Q: What does HSE06 ΔSCF on r2SCAN+rVV10 geometries give for a surface Zr atom (bonded to 6 O, and to S of the adsorbate; 1.2 Å below the adsorbate-free surface's top heavy atom) beside reacted HexSH (split into C6H13S (on Zr) and H (on O)) on (-111)-oriented monoclinic ZrO2 after surface hydroxylation (4.5 × 10¹⁴ OH/cm² in bridging sites) (θ = 0.75 nm⁻²) (remark: its lab check passed, but had no case like this; its calibration, in a metal, may not carry over; other products may be lower; less sure for a transition metal in a compound)?
A: The Zr 3d5/2 BE (vs. E_vac of the adsorbate-free surface, one-point calibration to experiment) is 186.06 eV.